DFT results

learned potential, on a structure that it relaxed and DFT didn't predicts that the (0001) surface plane of Ca-Os-Zn compound Ca2Os3Zn (space group #194) (slab: large) has a machine-learning force field (MLFF) adsorption energy ΔE_ads of N at a geometry relaxed only with the MLFF of -0.69 eV, a machine-learning force field (MLFF) adsorption energy ΔE_ads of O at a geometry relaxed only with the MLFF of -0.15 eV and a nitrogen adsorption energy minus oxygen adsorption energy from a machine-learning force field (MLFF), on an MLFF-optimised structure not optimised by DFT of -0.54 eV.

r2SCAN gives the calcium ruthenium niobium oxide Ca2RuNbO6 (space group #14) a compression modulus of 185 GPa.